Within hybrid DFT (HSE06), MgSSe$_5$Zn$_5$ [Cm] is found to have a calculated widest band gap in the vicinity of the Fermi level of 2.683 eV and a calculated gap between the highest occupied and lowest unoccupied levels of 2.683 eV.
a Ga$_3$Zr$_5$(101) slab [I4/mcm] (11.9 Å film) was studied in DFT-PBEsol, where its work function equals 3.8 eV.
O$_5$TaV [Pnma] was studied in GW (G0W0 from r2SCAN), where its calculated widest band gap in the vicinity of the Fermi level equals 3.922 eV and its calculated gap between the highest occupied and lowest unoccupied levels equals 3.922 eV.
Within PET-OMat-S (machine-learned potential), a CoSi$_2$TaZr(100) slab [I-4m2] (3.8 Å film) is found to have a surface formation energy of 1.8 J/m².
The (110) surface of V3Rh2Pt [P4/mmm] (5.7 Å film) was studied in DFT (r2SCAN), where its mean distance to the closest neighbouring atom equals 2.574 Å, its distance between the top and bottom atomic planes of the slab equals 3.759 Å and its shortest nearest-neighbor distance equals 2.504 Å.
Within optPBE-vdW, a Ba$_2$NbO$_4$(001) slab [I4/mmm] (19.8 Å film) is found to have a work function of 2.4 eV.
Sr substituting for In in phi-AgIn2 [I4/mcm] (1 in 16) was studied in MS-PBEl (remark: doubtful: it includes the strain energy of another functional's geometry), where its substitution energy equals -1.2 eV.
Within LAK, HfInTi$_6$ [Amm2] is found to have a DOS near E$_F$ (about ±0.4 eV) of 0.979 states/eV per atom.